Computed values

Within r2SCAN+rVV10, Nb0.81W0.19O2.595 glass (remark: a learned potential made the glass) is found to have a mean coordination of the cations of 5.50, a mean nearest-neighbour bond distance of 1.937 angstrom and a formation energy per atom of -2.69 eV per atom.

Within r2SCAN+rVV10, Sn0.5Si0.3W0.2O2.2 glass (remark: a learned potential made the glass) is found to have a mean coordination of the cations of 5.02, a mean nearest-neighbour bond distance of 1.903 angstrom and a formation energy per atom of -2.14 eV per atom.